{"compound": "GaN(10-10) (clean surface)", "system": "surface N atom (bonded to 3 Ga, and to Ga of the adsorbate; level with the adsorbate-free surface's top heavy atom; one of 2 alike) beside reacted GaMe3 (split into CH3Ga (on Ga and N) and 2 × CH3 (on Ga)), θ = 1.01 nm⁻²", "method": "r²SCAN ΔSCF on r²SCAN+rVV10 geometries", "remark": "its lab check passed, but had no case like this; other products may be lower", "core-level N 1s binding energy (from the vacuum level of the adsorbate-free surface, calibrated to one measured line) [eV]": 401.73, "core-level N 1s binding-energy shift (relative to the substrate's own line) [eV]": -0.06, "initial-state part of the N 1s shift (relative to the substrate's own line) [eV]": -0.09, "final-state (screening) part of the N 1s shift (relative to the substrate's own line) [eV]": 0.03}
{"compound": "SiH3SiH2SiH2 on Si-terminated tetragonal MoSi2(112) with 14.5 preadsorbed F atoms per nm²", "system": "periodic surface cell of 1.24 square nanometres", "method": "rev-vdW-DF2", "remark": "this method missed its lab check on clean surfaces; the surface itself rearranges; the layer rearranges into a higher form than its reference, and a lower one may exist; the layer has a lower arrangement that the search missed; may include a further rebuilding of the surface", "formation energy (against SiH4(g) and H2(g)) [eV]": 0.01, "change in adsorption energy from the clean surface (positive if weaker) [eV]": 1.03}